Relaxed structures from a DFT study of these cases:
- the reaction Sn(CF3COO)* + F* + CF3COOH(g) → Sn(CF3COO)2* + HF(g) at a top Sn atom (originally bonded to 6 F) on SnF4(001)
- the reaction Sn(CF3COO)2* + 2 F* → Sn vacancy + SnF2(CF3COO)2(g) at a top Sn atom (originally bonded to 6 F) on SnF4(001)
- the reaction Sn* + 4 F* → Sn vacancy + SnF4(g) at a top Sn atom (originally bonded to 6 F) on SnF4(001)
- the reaction Sn* + 4 F* + 2 CF3COOH(g) → Sn vacancy + SnF2(CF3COO)2(g) + 2 HF(g) at a top Sn atom (originally bonded to 6 F) on SnF4(001)
- the etch reaction SnF4(s) + 2 CF3COOH(g) → SnF2(CF3COO)2(g) + 2 HF(g) of bulk SnF4 (I4/mmm)
- a top Sn atom (originally bonded to 6 F) carrying 1 CF3COO (the surface has 1 F fewer) on SnF4(001)
- a top Sn atom (originally bonded to 6 F) carrying 2 CF3COO (the surface has 2 F fewer) on SnF4(001)

They can include metastable forms and reference structures, such as a clean host or a free molecule. Learned potentials proposed many of the starting structures, and made any amorphous part.

A slab (4 C, 124 F, 4 O and 30 Sn atoms), relaxed in r2SCAN+rVV10 with the first 40 atoms held:
162
Lattice="12.8433 0 0 0.0001 12.8432 0 0 0 30" pbc="T T F"
F 6.421 -0.001 6
F 2.568 1.284 6
F 11.558 2.568 6
F 7.705 3.852 6
F 3.853 5.136 6
F 0 6.421 6
F 8.99 7.705 6
F 5.137 8.99 6
F 1.284 10.274 6
F 10.274 11.558 6
Sn 6.421 -0.001 7.871
F 4.495 0.642 7.851
F 10.916 0.641 7.852
Sn 2.568 1.284 7.872
F 0.641 1.926 7.852
F 7.064 1.926 7.851
Sn 11.558 2.568 7.872
F 3.21 3.21 7.852
F 9.632 3.211 7.852
Sn 7.705 3.852 7.872
F 5.779 4.495 7.852
F 12.201 4.494 7.852
Sn 3.852 5.137 7.872
F 1.926 5.779 7.852
F 8.348 5.779 7.852
Sn -0.001 6.421 7.871
F 4.495 7.063 7.851
F 10.916 7.063 7.852
Sn 8.99 7.705 7.872
F 0.642 8.347 7.852
F 7.063 8.348 7.852
Sn 5.137 8.989 7.872
F 3.21 9.632 7.852
F 9.633 9.632 7.852
Sn 1.284 10.274 7.872
F 5.779 10.916 7.852
F 12.201 10.916 7.852
Sn 10.274 11.558 7.872
F 1.927 12.2 7.852
F 8.348 12.2 7.852
F 0.001 -0.001 9.791
F 6.421 0.002 9.761
F 2.571 1.285 9.762
F 8.986 1.29 9.81
F 5.145 2.567 9.835
F 11.557 2.569 9.761
F 1.292 3.855 9.821
F 7.706 3.852 9.762
F 3.855 5.135 9.761
F 10.27 5.134 9.825
F -0.001 6.421 9.761
F 6.418 6.409 9.829
F 2.566 7.697 9.818
F 8.989 7.704 9.761
F 5.136 8.988 9.761
F 11.56 8.988 9.82
F 1.284 10.274 9.761
F 7.706 10.273 9.807
F 3.857 11.562 9.794
F 10.273 11.561 9.761
Sn 0.005 -0.001 11.681
F 4.493 0.639 11.712
F 10.923 0.641 11.69
Sn 8.996 1.279 11.7
F 0.638 1.929 11.69
F 7.074 1.933 11.73
Sn 5.141 2.564 11.725
F 3.22 3.221 11.718
F 9.628 3.211 11.719
Sn 1.287 3.852 11.711
F 5.781 4.49 11.733
F 12.207 4.508 11.702
Sn 10.276 5.137 11.715
F 1.929 5.778 11.718
F 8.352 5.788 11.721
Sn 6.421 6.418 11.719
F 4.493 7.059 11.716
F 10.912 7.066 11.711
Sn 2.567 7.703 11.708
F 0.639 8.341 11.71
F 7.063 8.344 11.697
Sn 11.558 8.99 11.71
F 3.205 9.628 11.687
F 9.63 9.627 11.699
Sn 7.705 10.27 11.697
F 5.777 10.913 11.692
F 12.191 10.92 11.697
Sn 3.853 11.553 11.684
F 1.928 12.199 11.681
F 8.346 12.198 11.696
F 2.54 1.327 13.621
F 9.04 1.252 13.589
F 5.146 2.55 13.618
F 11.583 2.63 13.634
F 1.284 3.867 13.6
F 10.282 5.159 13.605
F 6.426 6.445 13.608
F 2.565 7.716 13.599
F 11.551 8.994 13.6
F 1.237 10.271 13.647
F 7.69 10.251 13.584
F 3.823 11.528 13.57
F 0.007 12.841 13.568
F 6.426 12.834 13.625
F 7.715 3.896 13.677
F 3.868 5.138 13.69
F 12.833 6.428 13.683
F 8.998 7.749 13.702
F 5.129 9.003 13.663
F 10.226 11.525 13.657
F 4.416 0.502 15.415
F 11.028 0.632 15.415
F 7.253 1.882 15.431
Sn 6.391 0.05 15.515
Sn 2.562 1.3 15.512
Sn 11.564 2.587 15.524
Sn 1.244 10.303 15.535
Sn 10.222 11.613 15.543
F 1.843 12.236 15.512
F 0.66 1.983 15.563
F 3.207 3.219 15.583
F 9.671 3.281 15.557
Sn 7.717 3.857 15.568
F 5.796 4.51 15.591
F 12.21 4.507 15.626
Sn 3.865 5.144 15.58
F 1.931 5.792 15.581
F 8.335 5.803 15.605
Sn 0.002 6.437 15.571
F 4.498 7.083 15.584
F 10.91 7.074 15.611
Sn 8.982 7.731 15.589
F 0.631 8.368 15.586
F 7.058 8.397 15.6
Sn 5.115 9.021 15.551
F 3.18 9.661 15.564
F 12.135 10.907 15.6
F 5.745 10.954 15.592
F 8.222 12.005 15.55
F 9.667 9.661 15.691
F 2.599 1.205 17.385
O 5.409 2.117 17.413
F 11.58 2.466 17.397
F 7.756 3.828 17.437
F 3.847 5.169 17.449
F 0.015 6.45 17.443
F 5.105 9.031 17.424
F 1.258 10.334 17.408
O 6.301 0.05 17.496
O 9.151 0.858 17.474
F 8.968 7.723 17.462
O 10.318 11.769 17.519
C 9.796 0.021 18.05
C 5.798 1.156 18.022
C 10.131 0.108 19.561
C 5.728 1.048 19.564
F 11.447 12.828 19.742
F 4.798 0.145 19.893
F 6.903 0.648 20.058
F 9.732 1.269 20.053
F 5.408 2.215 20.095
F 9.513 11.96 20.212

A slab (4 C, 124 F, 4 O and 30 Sn atoms), relaxed in r2SCAN+rVV10 with the first 40 atoms held:
162
Lattice="12.8433 0 0 0.0001 12.8432 0 0 0 30" pbc="T T F"
F 6.421 -0.001 6
F 2.568 1.284 6
F 11.558 2.568 6
F 7.705 3.852 6
F 3.853 5.136 6
F 0 6.421 6
F 8.99 7.705 6
F 5.137 8.99 6
F 1.284 10.274 6
F 10.274 11.558 6
Sn 6.421 -0.001 7.871
F 4.495 0.642 7.851
F 10.916 0.641 7.852
Sn 2.568 1.284 7.872
F 0.641 1.926 7.852
F 7.064 1.926 7.851
Sn 11.558 2.568 7.872
F 3.21 3.21 7.852
F 9.632 3.211 7.852
Sn 7.705 3.852 7.872
F 5.779 4.495 7.852
F 12.201 4.494 7.852
Sn 3.852 5.137 7.872
F 1.926 5.779 7.852
F 8.348 5.779 7.852
Sn -0.001 6.421 7.871
F 4.495 7.063 7.851
F 10.916 7.063 7.852
Sn 8.99 7.705 7.872
F 0.642 8.347 7.852
F 7.063 8.348 7.852
Sn 5.137 8.989 7.872
F 3.21 9.632 7.852
F 9.633 9.632 7.852
Sn 1.284 10.274 7.872
F 5.779 10.916 7.852
F 12.201 10.916 7.852
Sn 10.274 11.558 7.872
F 1.927 12.2 7.852
F 8.348 12.2 7.852
F 0 -0.001 9.827
F 6.421 -0.001 9.759
F 2.576 1.282 9.762
F 8.994 1.28 9.801
F 5.136 2.567 9.809
F 11.562 2.565 9.762
F 1.287 3.849 9.827
F 7.706 3.844 9.762
F 3.853 5.137 9.761
F 10.278 5.138 9.813
F 0 6.421 9.761
F 6.422 6.421 9.808
F 2.565 7.703 9.813
F 8.989 7.705 9.761
F 5.137 8.998 9.762
F 11.556 8.993 9.827
F 1.281 10.277 9.762
F 7.707 10.275 9.809
F 3.849 11.562 9.801
F 10.266 11.56 9.762
Sn 0 -0.001 11.718
F 4.536 0.628 11.721
F 10.914 0.628 11.71
Sn 8.996 1.285 11.69
F 0.665 1.918 11.718
F 7.049 1.871 11.706
Sn 5.138 2.571 11.698
F 3.215 3.208 11.711
F 9.65 3.204 11.69
Sn 1.286 3.851 11.717
F 5.781 4.494 11.694
F 12.204 4.493 11.71
Sn 10.277 5.137 11.703
F 1.929 5.778 11.71
F 8.348 5.774 11.699
Sn 6.422 6.421 11.698
F 4.496 7.068 11.699
F 10.914 7.063 11.71
Sn 2.566 7.704 11.703
F 0.639 8.349 11.71
F 7.061 8.348 11.695
Sn 11.557 8.99 11.717
F 3.193 9.637 11.69
F 9.628 9.634 11.711
Sn 7.705 10.271 11.699
F 12.177 10.924 11.718
F 5.794 10.971 11.706
Sn 3.847 11.556 11.69
F 1.929 12.214 11.709
F 8.307 12.214 11.721
F -0.001 -0.001 13.606
F 8.977 1.277 13.576
F 5.174 2.546 13.586
F 7.71 3.778 13.581
F 1.306 3.854 13.605
F 10.276 5.121 13.59
F 6.422 6.421 13.586
F 2.567 7.721 13.59
F 11.537 8.988 13.605
F 5.134 9.064 13.583
F 7.669 10.296 13.586
F 3.866 11.565 13.576
F 2.686 1.29 13.702
F 11.625 2.534 13.658
F 3.877 5.149 13.662
F 0 6.421 13.667
F 8.966 7.694 13.661
F 1.218 10.308 13.657
F 10.155 11.553 13.703
F 7.061 1.762 15.521
Sn 11.641 2.515 15.547
F 9.68 3.151 15.524
Sn 7.716 3.694 15.468
F 5.823 4.462 15.549
F 8.327 5.68 15.513
F 4.516 7.162 15.514
Sn 8.93 7.637 15.549
F 7.021 8.38 15.55
Sn 5.128 9.147 15.469
F 3.164 9.691 15.525
Sn 1.202 10.327 15.547
F 5.784 11.08 15.522
F 4.673 0.541 15.605
F 10.897 0.616 15.572
Sn 2.737 1.273 15.589
F 0.753 1.91 15.599
F 3.293 3.24 15.622
F 12.226 4.475 15.571
Sn 3.914 5.204 15.55
F 1.953 5.796 15.584
Sn 0 6.421 15.556
F 10.891 7.046 15.583
F 0.617 8.366 15.571
F 9.551 9.601 15.622
F 12.089 10.932 15.599
Sn 10.106 11.569 15.59
F 1.945 12.226 15.571
F 8.169 12.301 15.612
Sn 6.42 0 16.664
F 11.608 2.53 17.418
F 7.771 3.752 17.352
F 3.957 5.25 17.42
F -0.001 6.421 17.427
F 8.888 7.591 17.419
F 5.073 9.089 17.353
F 1.233 10.313 17.418
F 2.714 1.236 17.458
F 10.13 11.605 17.46
O 5.661 1.781 17.802
O 7.173 11.067 17.813
O 7.639 0.926 18.158
O 5.191 11.922 18.152
C 6.724 1.756 18.458
C 6.105 11.094 18.461
F 6.18 3.734 19.641
C 6.883 2.616 19.727
F 6.643 9.124 19.659
C 5.936 10.239 19.733
F 8.153 2.898 19.967
F 4.664 9.953 19.96
F 6.404 1.878 20.742
F 6.401 10.984 20.748

A slab (4 C, 124 F, 4 O and 30 Sn atoms), relaxed in r2SCAN+rVV10 with the first 40 atoms held:
162
Lattice="12.8433 0 0 0.0001 12.8432 0 0 0 30" pbc="T T F"
F 6.421 -0.001 6
F 2.568 1.284 6
F 11.558 2.568 6
F 7.705 3.852 6
F 3.853 5.136 6
F 0 6.421 6
F 8.99 7.705 6
F 5.137 8.99 6
F 1.284 10.274 6
F 10.274 11.558 6
Sn 6.421 -0.001 7.871
F 4.495 0.642 7.851
F 10.916 0.641 7.852
Sn 2.568 1.284 7.872
F 0.641 1.926 7.852
F 7.064 1.926 7.851
Sn 11.558 2.568 7.872
F 3.21 3.21 7.852
F 9.632 3.211 7.852
Sn 7.705 3.852 7.872
F 5.779 4.495 7.852
F 12.201 4.494 7.852
Sn 3.852 5.137 7.872
F 1.926 5.779 7.852
F 8.348 5.779 7.852
Sn -0.001 6.421 7.871
F 4.495 7.063 7.851
F 10.916 7.063 7.852
Sn 8.99 7.705 7.872
F 0.642 8.347 7.852
F 7.063 8.348 7.852
Sn 5.137 8.989 7.872
F 3.21 9.632 7.852
F 9.633 9.632 7.852
Sn 1.284 10.274 7.872
F 5.779 10.916 7.852
F 12.201 10.916 7.852
Sn 10.274 11.558 7.872
F 1.927 12.2 7.852
F 8.348 12.2 7.852
F 2.568 1.282 9.762
F 8.989 1.282 9.807
F 5.13 2.56 9.799
F 11.558 2.567 9.761
F 1.282 3.852 9.815
F 7.703 3.851 9.761
F 3.853 5.136 9.761
F 10.277 5.141 9.81
F 0.001 6.421 9.761
F 6.424 6.434 9.814
F 2.576 7.711 9.825
F 8.99 7.708 9.762
F 5.137 8.994 9.761
F 11.565 8.987 9.802
F 1.286 10.274 9.761
F 7.701 10.273 9.808
F 3.859 11.559 9.839
F 10.274 11.555 9.761
F 0.009 12.838 9.828
F 6.419 12.84 9.762
Sn 0.001 -0.001 11.719
F 4.488 0.648 11.724
F 10.916 0.64 11.698
Sn 8.991 1.286 11.697
F 0.631 1.929 11.706
F 7.063 1.929 11.691
Sn 5.138 2.574 11.688
F 3.207 3.209 11.704
F 9.637 3.21 11.693
Sn 1.282 3.853 11.705
F 5.777 4.5 11.679
F 12.195 4.484 11.708
Sn 10.273 5.136 11.701
F 1.926 5.779 11.703
F 8.344 5.766 11.694
Sn 6.424 6.424 11.704
F 4.498 7.067 11.708
F 10.92 7.06 11.702
Sn 2.573 7.705 11.715
F 0.65 8.353 11.7
F 7.057 8.353 11.713
Sn 11.567 8.987 11.691
F 3.208 9.637 11.73
F 9.641 9.629 11.694
Sn 7.715 10.274 11.697
F 5.784 10.907 11.731
F 12.199 10.916 11.709
Sn 3.858 11.56 11.729
F 1.928 12.192 11.727
F 8.35 12.202 11.697
F 6.435 0.007 13.626
F 2.493 1.278 13.648
F 8.992 1.309 13.584
F 5.141 2.614 13.574
F 1.269 3.853 13.595
F 10.271 5.11 13.59
F 0.003 6.408 13.645
F 6.416 6.397 13.593
F 8.957 7.641 13.619
F 2.551 7.703 13.604
F 11.573 8.983 13.578
F 7.764 10.267 13.586
F 3.868 11.568 13.623
F 12.825 12.838 13.609
F 11.549 2.505 13.7
F 7.7 3.841 13.665
F 3.842 5.166 13.655
F 5.103 8.958 13.677
F 1.273 10.292 13.697
F 10.26 11.613 13.666
F 4.516 0.805 15.406
F 9.711 9.567 15.411
F 5.972 10.835 15.42
Sn 2.555 1.287 15.538
F 3.147 3.234 15.525
Sn 3.836 5.141 15.544
Sn 12.823 6.411 15.534
F 10.891 7.014 15.516
Sn 8.969 7.679 15.51
Sn 6.366 12.818 15.515
F 0.624 1.908 15.644
F 7.019 1.907 15.603
Sn 11.539 2.543 15.586
F 9.607 3.169 15.585
Sn 7.681 3.827 15.553
F 5.763 4.49 15.569
F 12.195 4.47 15.563
F 8.348 5.749 15.606
F 1.913 5.796 15.582
F 4.474 7.067 15.61
F 7.038 8.264 15.554
F 0.603 8.351 15.575
Sn 5.128 8.995 15.568
F 3.189 9.616 15.597
Sn 1.26 10.28 15.586
F 12.16 10.942 15.613
Sn 10.207 11.533 15.552
F 1.895 12.213 15.603
F 8.366 12.422 15.561
F 10.929 0.589 15.71
F 2.671 1.325 17.409
F 7.678 3.819 17.427
F 3.837 5.1 17.416
F 12.795 6.414 17.406
F 9.067 7.752 17.383
F 5.184 9.002 17.437
O 4.323 11.742 17.364
O 6.28 0.005 17.498
F 11.52 2.591 17.459
F 1.222 10.261 17.455
O 8.091 10.5 17.485
O 10.186 11.341 17.525
C 5.21 12.252 17.998
C 9.113 10.772 18.056
C 5.209 12.314 19.545
C 9.345 10.476 19.56
F 10.465 9.768 19.715
F 4.992 0.733 19.929
F 4.255 11.54 20.034
F 6.389 11.917 20.029
F 8.327 9.792 20.055
F 9.467 11.628 20.229

A slab (4 C, 124 F, 4 O and 30 Sn atoms), relaxed in r2SCAN+rVV10 with the first 40 atoms held:
162
Lattice="12.8433 0 0 0.0001 12.8432 0 0 0 30" pbc="T T F"
F 6.421 -0.001 6
F 2.568 1.284 6
F 11.558 2.568 6
F 7.705 3.852 6
F 3.853 5.136 6
F 0 6.421 6
F 8.99 7.705 6
F 5.137 8.99 6
F 1.284 10.274 6
F 10.274 11.558 6
Sn 6.421 -0.001 7.871
F 4.495 0.642 7.851
F 10.916 0.641 7.852
Sn 2.568 1.284 7.872
F 0.641 1.926 7.852
F 7.064 1.926 7.851
Sn 11.558 2.568 7.872
F 3.21 3.21 7.852
F 9.632 3.211 7.852
Sn 7.705 3.852 7.872
F 5.779 4.495 7.852
F 12.201 4.494 7.852
Sn 3.852 5.137 7.872
F 1.926 5.779 7.852
F 8.348 5.779 7.852
Sn -0.001 6.421 7.871
F 4.495 7.063 7.851
F 10.916 7.063 7.852
Sn 8.99 7.705 7.872
F 0.642 8.347 7.852
F 7.063 8.348 7.852
Sn 5.137 8.989 7.872
F 3.21 9.632 7.852
F 9.633 9.632 7.852
Sn 1.284 10.274 7.872
F 5.779 10.916 7.852
F 12.201 10.916 7.852
Sn 10.274 11.558 7.872
F 1.927 12.2 7.852
F 8.348 12.2 7.852
F 2.577 1.281 9.762
F 8.987 1.274 9.787
F 5.136 2.563 9.79
F 11.556 2.564 9.762
F 7.704 3.842 9.762
F 1.28 3.86 9.813
F 3.854 5.14 9.761
F 10.276 5.141 9.808
F 0.001 6.424 9.761
F 6.42 6.431 9.828
F 2.572 7.707 9.833
F 8.988 7.706 9.761
F 5.139 9 9.762
F 11.561 8.992 9.83
F 1.285 10.275 9.761
F 7.7 10.275 9.823
F 3.859 11.557 9.815
F 10.263 11.557 9.762
F 6.422 12.841 9.759
F 12.836 12.837 9.817
Sn 12.842 0 11.707
F 4.539 0.631 11.718
F 10.908 0.623 11.699
Sn 8.991 1.285 11.675
F 0.658 1.922 11.685
F 7.043 1.874 11.704
Sn 5.131 2.576 11.679
F 3.213 3.225 11.685
F 9.637 3.207 11.678
Sn 1.282 3.854 11.704
F 5.776 4.497 11.678
F 12.204 4.503 11.7
Sn 10.274 5.138 11.698
F 1.938 5.778 11.717
F 8.346 5.771 11.697
Sn 6.421 6.42 11.719
F 4.503 7.083 11.726
F 10.912 7.062 11.71
Sn 2.569 7.707 11.724
F 7.053 8.348 11.72
F 0.643 8.351 11.719
Sn 11.559 8.989 11.72
F 3.212 9.634 11.717
F 9.625 9.612 11.708
Sn 7.707 10.268 11.712
F 12.189 10.919 11.719
F 5.793 10.964 11.741
Sn 3.847 11.558 11.705
F 1.924 12.201 11.694
F 8.301 12.215 11.731
F 0.008 0.008 13.594
F 2.616 1.302 13.623
F 8.973 1.303 13.56
F 11.644 2.542 13.603
F 5.135 2.578 13.565
F 7.656 3.798 13.585
F 1.31 3.857 13.592
F 10.27 5.108 13.586
F 6.432 6.399 13.609
F 2.567 7.714 13.611
F 11.537 8.968 13.607
F 7.697 10.268 13.597
F 3.853 11.592 13.59
F 3.937 5.189 13.692
F 0.002 6.418 13.672
F 8.949 7.617 13.7
F 5.138 9.076 13.706
F 1.255 10.298 13.68
F 10.194 11.514 13.66
F 6.896 1.748 15.437
F 9.668 3.135 15.422
F 8.208 12.321 15.43
F 4.646 0.617 15.539
F 10.915 0.604 15.504
Sn 2.743 1.286 15.508
Sn 11.639 2.501 15.492
Sn 7.694 3.633 15.464
F 5.836 11.116 15.539
Sn 10.107 11.547 15.549
F 0.74 1.916 15.594
F 3.287 3.262 15.552
F 12.233 4.457 15.562
Sn 3.92 5.222 15.579
F 8.313 5.599 15.63
F 1.959 5.8 15.585
Sn 0.006 6.415 15.561
F 10.891 7.011 15.589
F 4.527 7.17 15.621
Sn 8.929 7.599 15.587
F 7.035 8.344 15.605
F 0.623 8.362 15.598
Sn 5.155 9.182 15.592
F 9.553 9.568 15.62
F 3.176 9.707 15.605
Sn 1.214 10.331 15.57
F 12.102 10.919 15.558
F 1.941 12.248 15.583
F 5.844 4.443 15.682
Sn 6.524 12.83 16.622
F 2.696 1.363 17.391
F 11.456 2.532 17.363
O 7.931 3.473 17.449
F 3.913 5.183 17.45
F -0.001 6.387 17.432
F 1.199 10.345 17.44
F 10.196 11.599 17.413
F 8.932 7.536 17.455
F 5.154 9.156 17.46
O 8.316 1.241 17.563
F 7.359 11.55 17.749
O 4.738 12.199 17.907
O 5.698 1.315 18.045
C 8.343 2.378 18.009
C 4.85 0.452 18.471
C 8.882 2.62 19.447
F 9.553 3.762 19.522
C 4.092 0.783 19.772
F 9.661 1.62 19.818
F 3.804 2.075 19.846
F 2.985 0.068 19.874
F 7.823 2.681 20.266
F 4.913 0.466 20.785

A molecule (4 C, 8 F, 4 O and 1 Sn atoms), relaxed in r2SCAN+rVV10:
17
pbc="F F F"
Sn -0.021 -1.451 -0.555
F 1.245 -2.315 -1.664
F -1.321 -2.8 -0.287
O -0.797 -0.302 1.179
C 0.177 -0.735 1.834
C 0.392 -0.321 3.301
F 0.622 -1.399 4.048
F -0.666 0.32 3.776
F 1.455 0.486 3.365
O 1.031 -1.507 1.301
O 0.803 0.539 -1.094
C -0.177 0.678 -1.861
C -0.368 1.972 -2.671
F -0.701 1.684 -3.926
F 0.738 2.703 -2.67
F -1.356 2.678 -2.111
O -1.056 -0.231 -1.968
